First-principles data

Calculations on a neutral H interstitial in diamond cubic Si (Fd-3m) (32-atom cell, from the pure elements) with DFT-PBE yield a defect formation enthalpy ΔHf of 1.52 eV.
With SevenNet-l3i5 (machine-learned potential), we obtain for the point defect V_Sc⁰ (site 2 of 4) in ordered Sc0.75In0.25N (C2/m) (relative to the pure elements, supercell of 32 atoms) a defect formation enthalpy ΔHf of 7.08 eV.
With DFT (r2SCAN), we obtain for the point defect V_Re⁰ (site 1 of 2) in HfRe2 (P63/mmc) (periodic cell with 36 atoms) an average displacement of first-nearest-neighbor atoms away from the defect site of -0.080 Å and a maximum displacement of a host atom from its unrelaxed position of 0.080 Å.
Calculations on a (10-10)-oriented hcp Co surface (P63/mmc) (slab thickness = 13.0 Å) with DFT-PBEsol yield a magnetization M of 1.65 μ_B/atom.
With DFT-PBE, we obtain for the point defect Cd_Mg⁰ (site 2 of 3) in ordered Mg0.75Cd0.125Zn0.125O (P4/mmm) (relative to the pure elements, supercell of 32 atoms) a defect formation enthalpy ΔHf of 4.36 eV.
With PET-OMat-S+D3(BJ) (machine-learned potential), we obtain for the point defect V_Ba⁰ in ordered BaZr0.5Ti0.5O3 (Fm-3m) (relative to the pure elements, supercell of 40 atoms) a defect formation enthalpy ΔHf of 8.61 eV.
With DFT (r2SCAN), we obtain for K8Ta4Sb4O23N (P4mm) a maximum spin magnetic moment on a single atom of 0.576 μB.
Calculations on the point defect Ni_Co in Cl2CoH4O2 (C2/m) (on 1 of 4 sublattice sites) with TPSS (remark: doubtful: it includes the strain energy of another functional's geometry) yield a substitution energy E_sub of 0.09 eV.
With DFT-PBEsol, we obtain for the point defect B_N (site 2 of 2) in δ-MoN (P63mc) (4.17% B doping) a density of electronic states g(E) within roughly 0.4 eV on either side of the Fermi level of 0.433 states/eV per atom.
Calculations on a (010)-oriented Cu5Ni surface (C2/m) (slab thickness = 7.2 Å) with DFT-PBE yield an avg. NN distance rNN of 2.496 Å, a distance between the top and bottom atomic planes of the slab of 5.404 Å and a shortest nearest-neighbor distance of 2.482 Å.
With DFT-PBE, we obtain for InY2 (P63/mmc) a calculated E_gap of 0.00 eV.
Calculations on HfNi2Si2 (I4/mmm) with DFT-PBE yield a density of electronic states g(E) within roughly 0.4 eV on either side of the Fermi level of 0.526 states/eV per atom.